rhombohedral Bi; optB86b-vdW (remark: doubtful); electronic density of states near the Fermi level (within about 0.4 eV): 0.249 states/eV per atom
HgMg6O7 (space group I4/mmm); HSE06 hybrid DFT; electronic density of states near the Fermi level (within about 0.4 eV): 0.013 states/eV per atom
Nb4Rh4Sn3Sb (space group P-43m), -1% biaxial strain in the (111) plane; HSE03; electronic density of states near the Fermi level (within about 0.4 eV): 0.750 states/eV per atom; strain-induced change in total energy: 3.338 meV atom⁻¹; average in-plane stress (σxx + σyy)/2 (tensile > 0): -2.800 GPa
NiCr4AgS8 (space group F-43m); GGA-PBEsol (remark: doubtful); electronic density of states near the Fermi level (within about 0.4 eV): 0.430 states/eV per atom; electron spin polarization in an energy window around EF: 68.00 %; GH: 33.60 GPa; aggregate Young's modulus Y (VRH): 89.50 GPa; stiffness matrix element C11: 131.5 GPa; stiffness matrix element C12: 67.24 GPa
Ti5TaAl2C4 (space group P3m1); HSE12s; electronic density of states near the Fermi level (within about 0.4 eV): 0.253 states/eV per atom
ThCr2Si2-type Ir2GdSi2; DFT-LDA; electronic density of states near the Fermi level (within about 0.4 eV): 0.331 states/eV per atom; maximum atom-resolved spin moment: 7.152 μ_B
Y6Pt3AlGa2 (space group C2); GGA-PBEsol; electronic density of states near the Fermi level (within about 0.4 eV): 0.799 states/eV per atom; GH: 29.20 GPa; aggregate Young's modulus Y (VRH): 78.74 GPa; highest Γ-point phonon frequency of the simulation cell: 301.3 cm^-1; ΔE_mix vs. Amm2 Y2PtAl and Amm2 Y2PtGa: -1.273 meV atom⁻¹; ν_VRH: 0.348
Nb2VCuAu (space group I4mm); DFT-LDA; electronic density of states near the Fermi level (within about 0.4 eV): 0.713 states/eV per atom
C14 VBe2 (space group P63/mmc); optPBE-vdW; electronic density of states near the Fermi level (within about 0.4 eV): 0.829 states/eV per atom
ScCa3Ba4Sb4 (space group I-42m); r2SCAN meta-GGA (remark: doubtful: the average over energy may be far from the value at the Fermi level itself, and can even change the other way); electronic density of states near the Fermi level (within about 0.4 eV): 1.135 states/eV per atom
Al6Pt4RhNi (space group I4/mmm); HISS; electronic density of states near the Fermi level (within about 0.4 eV): 0.265 states/eV per atom
ZrIr2Fe (space group P4/mmm); r2SCAN meta-GGA (remark: doubtful: it relaxed to a cell whose proportions differ from the given one's by over 8%); electronic density of states near the Fermi level (within about 0.4 eV): 0.634 states/eV per atom; electron spin polarization in an energy window around EF: -61.00 %; highest Γ-point phonon frequency of the simulation cell: 243.8 cm^-1; maximum atom-resolved spin moment: 3.284 μ_B
Ir6Hf3MnMg2 (space group Immm); HSEsol; electronic density of states near the Fermi level (within about 0.4 eV): 0.095 states/eV per atom; electron spin polarization in an energy window around EF: 40.46 %; maximum atom-resolved spin moment: 4.340 μ_B
Co4Zr3Ge4 (space group Immm), -1.6% biaxial strain in the (001) plane; DFT-LDA; electronic density of states near the Fermi level (within about 0.4 eV): 0.723 states/eV per atom
Re4S5Se3 (space group P3m1); rVV10+SOC; electronic density of states near the Fermi level (within about 0.4 eV): 0.875 states/eV per atom
Y3TiB8 (space group P6/mmm); MS-B86bl; electronic density of states near the Fermi level (within about 0.4 eV): 0.303 states/eV per atom
PbSn2GeSe8 (space group P2/m), +1.5% shear strain between [100] and [010]; r²SCAN+rVV10; electronic density of states near the Fermi level (within about 0.4 eV): 0.482 states/eV per atom
Ni10PdMn (space group C2/m); r²SCAN+rVV10; electronic density of states near the Fermi level (within about 0.4 eV): 0.937 states/eV per atom; electron spin polarization in an energy window around EF: -69.03 %; maximum atom-resolved spin moment: 3.683 μ_B
Cu3Ti (space group Pm-3m); r2SCAN meta-GGA; electronic density of states near the Fermi level (within about 0.4 eV): 1.078 states/eV per atom; electron spin polarization in an energy window around EF: 32.39 %; highest Γ-point phonon frequency of the simulation cell: 248.2 cm^-1; maximum atom-resolved spin moment: 0.967 μ_B
Cu2Ni (space group P-3m1); r2SCAN meta-GGA; electronic density of states near the Fermi level (within about 0.4 eV): 0.608 states/eV per atom
Al6TeSe5 (space group C2/m); DFT-LDA; electronic density of states near the Fermi level (within about 0.4 eV): 0.386 states/eV per atom; ΔE_mix vs. Fm-3m AlTe and Fm-3m AlSe: 10.58 meV atom⁻¹
Al3Sc2LaN6 (space group P3m1), on the lattice of YSc2Al3N6; r2SCAN meta-GGA; electronic density of states near the Fermi level (within about 0.4 eV): 0.133 states/eV per atom
RuW2MoCN (space group Imm2); DFT-LDA; electronic density of states near the Fermi level (within about 0.4 eV): 0.601 states/eV per atom
HgGa3Ni2Co2 (space group Fmmm); r2SCAN meta-GGA; electronic density of states near the Fermi level (within about 0.4 eV): 0.454 states/eV per atom; electron spin polarization in an energy window around EF: -15.44 %; highest Γ-point phonon frequency of the simulation cell: 278.0 cm^-1; maximum atom-resolved spin moment: 1.295 μ_B; ΔE_mix vs. P4/mmm CoNiGa2 and P4/mmm CoNiHg2: 90.34 meV atom⁻¹